monoclinic HfO2 (space group No. 14), Zr_Hf–Zr_Hf, charge state -1, total spin 1/2, approximate point group C1 by HSE06 => total hafnium spin population 0.12 electrons, total oxygen spin population 0.32 electrons, total zirconium spin population 0.56 electrons
OH-terminated β-Ga2O3(010) with 5.8 terminal OH/nm² plus 5.8 bridging OH/nm², reaction O-GaCl2* + H2O → O-GaCl(OH)* + HCl (co-reactant's ligand exchange; following O-H* + GaCl3 → O-GaCl2* + HCl; the grafted Ga is bonded to one O and two OH of the surface), surface cell area 1.37 nm² by r2SCAN+rVV10 => ZPE shift of the initial-state adsorption energy (before reaction) 0.13 eV, ΔZPE of reaction (separated reactants → separated products) -0.05 eV
MoC (space group P-6m2), Re migration by the vacancy mechanism, on Mo's site, paired with a vacancy of Mo by r2SCAN (remark: this method missed its lab check; a structure wasn't relaxed in its final electronic state) => activation energy of diffusion at a fixed vacancy concentration 3.25 eV
SiHCl3 adsorbed on the Si-terminated (111) face of C54-type TiSi2 after preadsorption of 10.3 Cl atoms per nm², 1.36 nm² surface supercell by r2SCAN+rVV10//rev-vdW-DF2 (remark: the same calculation in rev-vdW-DF2 missed its lab check on clean surfaces; the surface itself rearranges; the layer rearranges into a lower form than its reference; the layer has a lower arrangement that the search missed; may include a further rebuilding of the surface) => adsorption energy E_ads (negative = bound) -0.41 eV
gas-phase dissociation MnCp(CO)2(OH2)⁻ (in loosely held pieces) → MnCp(CO)(OH2)⁻ (as loosely held pieces) + CO by ωB97M-V//ωB97X-D3(BJ) (remark: not checked against measurements; the double hybrid and the other functionals disagree; spin-contaminated) => energy change on dissociation at 0 K 1.55 eV
Ge4SeS3 (space group P-1), F on S's site, an ordered alloy, on the 2i site with 3 Ge neighbours at a mean 2.44 Å, in the growth that favours it most, with chemical potentials relative to the elements of -3.34 eV for F and -0.6 eV for S by r2SCAN+rVV10 with HSE06 band edges (remark: not checked against measurements) => E_form at the VBM (q = +1) 0.63 eV, E_form at the VBM (q = 0) 1.67 eV, E_form at the VBM (q = -1) 2.44 eV, formation energy with the Fermi level at midgap 1.44 eV
adsorbate-free Mo(110), band of the bend of CH bonded to two C and Co (the 6th highest in wavenumber of 6 such; 5 modes per cell) at the reacting site after the step CoCp(CO)2 → Co(C5H5)(CO)* + CO*, 1.1 nm² supercell by PBEsol (remark: such values missed their lab check in r2SCAN+rVV10; the product may have lower forms) => intensity-weighted average harmonic wavenumber 793 1/cm
4H-SiC(000-1) with a monolayer of H (one on each outermost C atom), etch step (*Si)3CH + H(g) → (*Si)2CH2 + *Si• (H• breaking the C-Si back bond, from the C side), 0.98 nm² supercell by r2SCAN+rVV10 (remark: on the hexagonally stacked one of this polytype's two terraces) => dipole change Δμ per cell along the outward surface normal (adsorbed-product state minus starting surface) -0.03 e Å